Simulation summary

DD-PBE0 on HSE06 geometries gives the H interstitial paired with a Ca-on-Al substitution in α-alumina [R-3c] (charge +1, spin 1/2, about C1 symmetry, nucleus: O with 3 Al at 1.85 to 1.94 Å, 1 Ca at 2.08 Å and 1 O at 2.10 Å, 2.1 Å from the atom with the most spin) an isotropic ¹⁷O HFCC of -86.6 MHz, an electron–nuclear dipolar coupling constant T for ¹⁷O (A∥ = A_iso + 2T) of -63.6 MHz, an oxygen-17 quadrupole coupling constant (QCC) of -5.63 MHz and a spin density integrated over the atom's Voronoi cell of 0.373 electrons. r²SCAN on HSE06 geometries predicts that Sc on Zr's site next to Ta on Zr's site in monoclinic ZrO2 [P21/c] (charge -1, spin 1/2, about C1 symmetry, nucleus: O with 1 Ta at 2.17 Å and 3 Zr at 2.17 to 2.28 Å, 2.17 Å from the atom with the most spin) (remark: in a test radical the isotropic part was over 25% off the all-electron value) has an isotropic ¹⁷O HFCC of -1.54 MHz and an electron–nuclear dipolar coupling constant T for ¹⁷O (A∥ = A_iso + 2T) of -3.14 MHz.